monoclinic Bi14O34S5 (space group C2), H interstitial
functional: r2SCAN+rVV10, against HSE06's band edges
defect's deepest level, from the nearer band edge: 0.65 eV
defect's acceptor level, above the valence-band top: 0.65 eV
formation energy of interstitial H⁺ at the valence-band top: 0.30 eV

AgZnGaTe3 (space group Cm), interstitial H
functional: r2SCAN+rVV10, against HSE06's band edges
defect's deepest level, from the nearer band edge: 0.48 eV
defect's donor level, below the conduction-band bottom: 0.49 eV
defect's acceptor level, above the valence-band top: 0.48 eV
formation energy of interstitial H⁺ at the valence-band top: 1.31 eV